First-principles data

Formula, System, Method, Remark, Mean ICOHP of the intact back bonds to O before the modification (surface Zr bonded to 1 Cl of the added atoms) [eV], Mean ICOHP of the intact back bonds to O after the modification (surface Zr bonded to 1 Cl of the added atoms) [eV]
"hydroxylated monoclinic ZrO2(001), with 7.5 bridging OH per nm², after adsorbing 1.9 HCl per nm²", 1.07 nm² cell, r2SCAN+rVV10, from a provisional projection, -4.60, -4.13